lithium vanadium boride (LiV₂B₆) (P6/mmm, no. 191)
functional: r²SCAN
interband ε2 averaged over 800–2500 nm: 38

gold gallium iodide (AuGaI₄) (I4̄, no. 82)
functional: r²SCAN+rVV10
density of states effective mass for electrons: 0.68 m_e
300 K effective density of conduction-band states NC: 1.4e+19 cm⁻³
ΔE to next CB: 0.81 eV
effective mass of holes: 1.3 m_e
hole density-of-states effective mass: 2.9 m_e
NV (300 K): 1.2e+20 cm⁻³

Y₃Rh₂Au intermetallic (P4/mmm, no. 123)
functional: r²SCAN
Y 4d partial density of states at the Fermi level per eV per Y atom: 0.51
Rh 4d partial density of states at the Fermi level per eV per Rh atom: 0.44
Au 5d partial density of states at the Fermi level per eV per Au atom: 0.10

Hf3CuO (Cmcm)
functional: r²SCAN
real dielectric function ε1(633 nm): 3.0
imaginary permittivity ε″ at 633 nm: 19

strontium bismuth copper telluride (SrBiCuTe₃) (P2₁/m, no. 11)
functional: r²SCAN+rVV10
average volume per atom: 31.5 Å3/atom

C₁₈H₁₄O (P1̄, no. 2)
functional: r²SCAN+rVV10
distance between the nearest carbon and hydrogen atoms: 1.08 Å
distance between the nearest carbon and oxygen atoms: 1.23 Å
shortest C–C distance: 1.36 Å

AgCu₄(AsO₄)₃ (C2/c, no. 15)
functional: r²SCAN
distance between the nearest arsenic and oxygen atoms: 1.68 Å
distance between the nearest copper and oxygen atoms: 1.91 Å
distance between the nearest silver and oxygen atoms: 2.50 Å

vanadium palladium germanide (V₆PdGe) (Pm3̄, no. 200)
functional: r²SCAN
Ge 4p orbital occupancy per atom: 3.3
mean energy of the filled germanium 4p states measured from the Fermi level: -3.88 eV

sodium barium neptunium chloride (Na₂BaNpCl₈) (P2/m, no. 10)
functional: r²SCAN+U
magnetic moment per atom: 0.25 μB per atom

LiEuGaF6 (P-31c)
functional: r²SCAN
conduction-band effective mass parallel to the ab plane: 0.56 m_e
conduction-band effective mass along c: 0.54 m_e

rubidium sodium zinc fluoride (RbNaZn₂F₆) (P4/mmm, no. 123)
functional: r²SCAN
mh* (ab plane): 1.7 m_e
effective hole mass along the crystallographic c axis: 0.92 m_e

Sr₂AuGa₇ intermetallic (P4mm, no. 99)
functional: r²SCAN
g(EF): 0.29 per eV per atom

calcium palladium tin germanide (Ca₂Pd₅SnGe₂) (P4/mbm, no. 127), 119Sn Mössbauer spectrum
functional: r²SCAN
isomer shift at Sn nuclei (CaSnO₃ or SnO₂ standard): 1.65 mm/s
quadrupole splitting (QS) at the Sn site: -0.41 mm/s
electric field gradient (EFG) Vzz at tin nuclei: 4.98 ×10²¹ V/m²
EFG asymmetry parameter η at the Sn site: 0.00

calcium lead iodide (CaPbI₄) (C2/m, no. 12)
functional: r²SCAN shifted to the HSE06 gap with spin–orbit coupling
direct absorption edge (α = 1 μm⁻¹): 2.78 eV
calculated onset–gap separation (E_onset − E_gap): 0.11 eV
direct absorption edge (α = 10 μm⁻¹): 3.11 eV
α at 589 nm (direct transitions only): 0.00 per μm
theoretical maximum power conversion efficiency of a 0.5 μm thick solar cell from direct absorption: 7.0 %

brannerite-type CuV₂O₆ (C2/m, no. 12)
functional: r²SCAN
remark: elastically unstable
elastic stiffness C44: -43.1 GPa
elastic stiffness C55: 58.7 GPa
elastic stiffness C66: 19.1 GPa
elastic stiffness C15: -27.4 GPa
elastic stiffness C25: -54.4 GPa
elastic stiffness C35: -62.2 GPa

manganese palladium oxide (MnPd₃O₈) (R3̄m, no. 166)
functional: r²SCAN
Bader volume averaged over Mn sites: 6.7 Å3
Bader volume averaged over Pd sites: 11.5 Å3
Bader volume averaged over O sites: 13.5 Å3

TlC₃H₂S (P1̄, no. 2)
functional: r²SCAN with spin–orbit coupling
VB spin splitting: 0.00 meV
valence-band spin-splitting coefficient α: 0.00 eV Å
conduction-band spin splitting: 0.00 meV
CB spin-splitting coefficient α: 0.00 eV Å

Fr2TlScF6 (Fm-3m)
functional: r²SCAN shifted to the HSE06 gap with spin–orbit coupling
direct absorption edge (α = 10 μm⁻¹): 6.02 eV
α at 589 nm (direct transitions only): 0.00 per μm
theoretical maximum power conversion efficiency of a 0.5 μm thick solar cell from direct absorption: 0.0 %

Y2Pt2Au (P4/mbm)
functional: r²SCAN
ΔHf: -1.17 eV/atom

Rb₂YTe₃O₁₂ (R3̄m, no. 166)
functional: r²SCAN
Rb 4p orbital occupancy per atom: 6.0
mean energy of the filled rubidium 4p states measured from the Fermi level: -8.69 eV
Y 4d orbital occupancy per atom: 1.2
mean energy of the filled yttrium 4d states measured from the Fermi level: -2.61 eV
Te 5s orbital occupancy per atom: 0.6
mean energy of the filled tellurium 5s states measured from the Fermi level: -9.54 eV

Hf₂AuAl₂ intermetallic (C2/m, no. 12)
functional: r²SCAN
average volume per atom: 18.6 Å3/atom

A15 Mo₃Ge (Pm3̄n, no. 223)
functional: r²SCAN
CIE 1976 lightness: 81
a*: -1
b* (CIELAB color): -2
C*ab: 2

BaIrPdIn₂ intermetallic (P4/nmm, no. 129)
functional: r²SCAN
distance between the nearest iridium and indium atoms: 2.68 Å
distance between the nearest palladium and indium atoms: 2.71 Å
distance between the nearest barium and palladium atoms: 3.51 Å

Ir2Ge5 (C2/c)
functional: r²SCAN
interband ε2 averaged over 800–2500 nm: 27